Compound  Symmetry  System  Functional  Remark  Result
bare rutile TiO2(110)  -  reaction H2O → OH* + H* (dissociative adsorption), 1.15 nm² cell  RPBE//r2SCAN+rVV10  not checked against measurements; sensitive to the slab's thickness  adsorption energy before reaction (negative if bound) -0.40 eV; reaction energy (from the separated reactants to the product) -0.51 eV
a Si dangling bond (backed by one Ge, one O and one Si) near the interface of HfO2/SiO2 on Si0.5Ge0.5(001) strained to Si  -  0.4 Å into the Si0.5Ge0.5 from interface 4, the lower (001) face of Si0.5Ge0.5 against SiO2, total charge 0, reaction: Si• + H2O → Si-OH + H  LC-ωPBE  one path at one site in one model; the released atom ends up bonded, not free; not checked against measurements  energy of the transition state relative to the neutral dangling bond alone and H2O in the gas 0.39 eV; energy of the final state relative to the neutral dangling bond alone and H2O in the gas -1.48 eV
c-BN  -  copper dopant on a boron site, charge -1, spin 1/2, about Cs symmetry, nucleus: Cu with 4 N at 1.81 to 1.82 Å, part of the defect and with the most spin  DFT-HSE06  transition-metal guests' couplings missed their lab check; much of the isotropic part may be the PAW potential's error; the orbital term is left out, and may be large  isotropic ⁶³Cu hyperfine coupling a -191 MHz
Ru(CH3CH(CH2)CH3)Cl3* + H* → RuCl3* + CH3CH(CH3)CH3* on the Al/Ru-terminated RuAl(110) surface  -  -  RPBE//rev-vdW-DF2  -  activation barrier from the separately adsorbed reactants 0.80 eV
amorphous In-Zn oxide (In:Zn = 1:2)  -  O atom (neighbours Zn at 1.97 Å (which has 4 O), Zn at 2.01 Å (4 O), In at 2.15 Å (6 O), Zn at 2.20 Å (4 O); 3.18 Å from the defect) at an O vacancy (charge 0; the missing O was bonded to 2 In and 2 Zn; nearest metals In at 1.7 Å, Zn at 2.1 Å, Zn at 2.4 Å, In at 2.6 Å and Zn at 3.2 Å)  LAK ΔSCF on r2SCAN geometries  not checked against measurements; a learned potential made the glass; it may ionize in a larger cell  core-level O 1s binding-energy shift (relative to its element's mean in the defect-free film) -0.06 eV
nitrogen substituting for oxygen near the interface of amorphous HfO2 on amorphous InGa3Zn2O8  -  1.9 Å deep in the a-HfO2 layer measured from interface 1, bonded to 3 Hf and 1 Zn  DFT-HSE06  one site in one model; one charge is only metastable; includes a wider rearrangement of the stack; this method missed its lab check  transition level above valence band of amorphous InGa3Zn2O8 (+1/0) 3.21 eV; transition level below conduction band of amorphous InGa3Zn2O8 (+1/0) -0.35 eV; transition level above valence band of amorphous HfO2 (+1/0) 2.66 eV; transition level below conduction band of amorphous HfO2 (+1/0) 2.89 eV
ZnInGaO4  R3m  Pb on In's site, ordered model, charge +1, no free-carrier scattering, averaged over directions  r2SCAN + T-matrix and Boltzmann transport  this method missed its lab check on dopants that give free carriers; the defect's scattering is probably a little low; the real, disordered material conducts heat much less well  lattice thermal conductivity at 300 K (1e17 defects/cm³) 24.0 W/(m K); lattice thermal conductivity at 300 K (1e18 defects/cm³) 23.9 W/(m K); lattice thermal conductivity at 300 K (1e19 defects/cm³) 23.6 W/(m K); lattice thermal conductivity at 300 K (1e20 defects/cm³) 21.1 W/(m K); lattice thermal conductivity at 300 K (1e21 defects/cm³) 13.9 W/(m K)
amorphous In-Ga oxide (In:Ga = 2:1)  -  mean spectrum of 8 random O atoms, defect-free, quenched sample 2, 1 eV broadening, energy scale calibrated to ZnO's measured peak  LAK with a full core hole on r2SCAN geometries  not checked against measurements; a learned potential made the glass  peak cross-section of the O K-edge absorption (1st of 2 peaks) 0.95 Mb; peak cross-section of the O K-edge absorption (2nd of 2 peaks) 0.72 Mb
Ge(100)-(2×1) slab, one SH plus one H per dimer, every SH on the same row side  -  etch step (*Ge)2(*GeH)Ge(SH) + HF(g) → (*Ge)(*GeH)GeF(SH) + *GeH (HF breaking the Ge-Ge back bond), one Ge atom whose starting neighbours are S at 2.26, Ge at 2.45, Ge at 2.46 and Ge at 2.50 Å, A = 1.28 nm²  transition-state theory on r2SCAN+rVV10  this method missed its lab check on barriers; a lower path may exist  log10 of the rate of crossing the barrier in s⁻¹ (from the gas at 1 Torr, per free site, 25 °C) -20.5; log10 of the rate of crossing the barrier in s⁻¹ (from the gas at 1 Torr, per free site, 250 °C) -10.5; log10 of the rate of crossing the barrier in s⁻¹ (from the gas at 1 Torr, per free site, 600 °C) -5.1; log10 of the rate constant of crossing the barrier in s⁻¹ (from the adsorbed state, 25 °C) -19.0; log10 of the rate constant of crossing the barrier in s⁻¹ (from the adsorbed state, 250 °C) -5.5; log10 of the rate constant of crossing the barrier in s⁻¹ (from the adsorbed state, 600 °C) 1.7
single Ca atom on freestanding InSe monolayer with one Se vacancy in the top Se layer  -  -  r2SCAN+rVV10  not checked against measurements; from below, a trap on the path costs more to leave; leaving the opening costs more  barrier to pass through the sheet from where it lands (from above) 1.24 eV; barrier to pass through the sheet from where it lands (from below) 1.61 eV
Ni/Mo(110) (single adatom, 1.5% biaxial compression)  -  -  transition-state theory on RPBE with r2SCAN+rVV10's prefactor  not checked against measurements  rate per path of hopping in the easiest direction (25 °C) 550000 s⁻¹; rate per path of hopping in the easiest direction (100 °C) 1.1e+07 s⁻¹; rate per path of hopping in the easiest direction (250 °C) 3.3e+08 s⁻¹; rate per path of hopping in the easiest direction (400 °C) 2.2e+09 s⁻¹
a-InGaO (In:Ga = 1:5)  -  O atom (bonded to 1 In and 2 Ga; 3.91 Å from the defect) at an O vacancy (charge +2; the missing O was bonded to 3 Ga; nearest metals Ga at 1.4 Å, Ga at 2.2 Å, Ga at 2.4 Å, Ga at 3.4 Å and Ga at 3.5 Å)  DFT-r2SCAN  such values missed their lab check; a learned potential made the glass; the structure isn't a minimum in HSE06; includes a lasting rearrangement of the glass  quadrupole coupling C_Q of ¹⁷O 5.11 MHz; field-gradient asymmetry η 0.34
reactant complex of the gas-phase protolysis Hf(N(CH3)2)3Cp + N2H4 → Hf(N(CH3)2)2(NH2NH)Cp + HN(CH3)2  -  spin multiplicity 1  PW6B95-D3(BJ)//ωB97X-D3(BJ)  not checked against measurements  enthalpy at 298 K relative to the separated reactants -39.5 kJ/mol
ferroelectric orthorhombic HfO2  -  magnesium–vacancy complex (Mg_Hf–Va_O), charge -1, spin 1/2, on the O site with 3 Hf at a mean 2.10 Å, about C1 symmetry, nucleus: O with 3 Hf at 2.06 to 2.15 Å and 1 Mg at 2.47 Å, 4.18 Å from the atom with the most spin  r2SCAN on HSE06 geometries  the electron may be partly the host's own; in a test radical the isotropic part was over 25% off the all-electron value  isotropic ¹⁷O hyperfine coupling a -16.3 MHz; axial ¹⁷O hyperfine coupling b (A∥ = a + 2b) -2.02 MHz
reaction Ru(acac)2(CO)2(g) + 11 CH3CH2OH(g) → Ru(s) + 11 CH3CHO(g) + 6 C2H4(g) + 6 H2O(g)  -  acac: acetylacetonate  RPBE//rev-vdW-DF2  this method missed its lab check, putting depositions too far uphill  electronic reaction energy 6.60 eV; reaction free energy with each gas at 1 bar (200 °C) -3.35 eV; reaction free energy with each gas at 1 bar (300 °C) -5.12 eV; reaction free energy with each gas at 1 bar (400 °C) -6.87 eV
zircon-type ZrSiO4  -  aluminum dopant on a silicon site, charge +1, spin 1, about C2 symmetry, nucleus: O with 1 Al at 1.79 Å and 2 Zr at 2.23 to 2.38 Å, with the most spin, mean of 2 alike  DFT-HSE06  a lower, rearranged state exists  isotropic ¹⁷O hyperfine coupling a -23.6 MHz; axial ¹⁷O hyperfine coupling b (A∥ = a + 2b) -62.2 MHz; quadrupole coupling eQVzz/h of ¹⁷O -14.4 MHz; field-gradient asymmetry η 0.18; net spin on the atom (in its Voronoi cell) 0.849 electrons; net s spin on the atom (in its PAW sphere) 0.012 electrons
bare Rh(111) substrate  -  ordered monolayer of the carboxylic acid C13H23F3O2 (R-COOH → RCOO* + ½ H2, R = 12,12,12-trifluorododecyl), grafting density 3.22 molecules/nm², 1 per simulation cell  r2SCAN+rVV10 on rev-vdW-DF2 geometries  this kind of calculation missed its lab check; such changes were mostly too negative  change in work function on coating -0.73 eV
bilayer of BiTeI (Te-Bi-I from the bottom) on BiTeI (I-Bi-Te from the bottom) in AcB CbA stacking  -  registry given bottom first, anions in caps  rev-vdW-DF2  not checked against measurements; sensitive to the choice of valence shells  interlayer spacing between the facing atomic planes 3.210 Å
adsorbate-free Pd(111)  -  surface Pd atom (bonded to 9 Pd, and to Si of the adsorbate; 0.1 Å above the adsorbate-free surface's top heavy atom) beside reacted SiHMe3 (split into C3H9Si (on Pd) and H (on Pd)), coverage = 0.95/nm2  r2SCAN ΔSCF on r2SCAN+rVV10 geometries  its lab check passed, but had no case like this; other products may be lower  core-level Pd 3d5/2 binding energy (from the Fermi level, calibrated to one measured line) 335.94 eV; core-level Pd 3d5/2 binding-energy shift (relative to the substrate's own line) 0.85 eV; initial-state part of the Pd 3d5/2 shift (relative to the substrate's own line) 0.24 eV; final-state (screening) part of the Pd 3d5/2 shift (relative to the substrate's own line) 0.61 eV
HfZrO4  Pc  Y on Hf's site next to Y on Zr's site, polar orthorhombic phase, Hf and Zr in alternate (001) planes, charge -1, spin 1/2, about C1 symmetry, nucleus: Y with 8 O at 2.15 to 2.98 Å, part of the defect, 2.38 Å from the atom with the most spin  DD-PBE0 on HSE06 geometries  this charge is never the stable one  net spin on the atom (in its Voronoi cell) -0.002 electrons
the reaction MoF5* + H* → MoF4* + HF* on Si-terminated Mo5Si3(110)  -  -  rev-vdW-DF2  this method missed its lab check; a much lower path may exist  activation barrier from the separately adsorbed reactants 2.31 eV
Al3Nb  I4/mmm  solute Si atoms, rich limits from the elemental reference phases or the onset of spontaneous vacancy formation, neglecting secondary compound phases  RPBE on r2SCAN geometries  the same calculation in r2SCAN missed its lab check  equilibrium activation energy of diffusion by Al vacancies, from its most stable site (Nb-rich) 2.27 eV; equilibrium activation energy of diffusion by Al vacancies, from its most stable site (Al-rich) 2.83 eV
the reaction Al(C2H5)3* → Al(C2H5)2* + C2H5* on Al/Ni-terminated NiAl(110) precovered with 1.2 acac per nm²  -  1.64 nm² cell, acac: acetylacetonate  r2SCAN+rVV10//rev-vdW-DF2  the same calculation in rev-vdW-DF2 missed its lab check on clean surfaces' barriers; the clean surface's cell may differ in width  energy of the transition state less that on the clean surface, both relative to the gas 0.05 eV
a-InZnO (In:Zn = 2:1)  -  In atom (bonded to 5 O; 2.42 Å from the defect) at interstitial H (charge -1; as a hydroxyl; nearest metals Zn at 2.2 Å, In at 2.3 Å, In at 2.4 Å, In at 2.6 Å and Zn at 2.7 Å)  DFT-r2SCAN  such values missed their lab check, which had only other elements; a learned potential made the glass; it may ionize in a larger cell; metals trap two of the electrons, and in HSE06 such forms are almost never as stable as charge +1; includes a lasting rearrangement of the glass  quadrupole coupling C_Q of ¹¹⁵In 228 MHz; field-gradient asymmetry η 0.55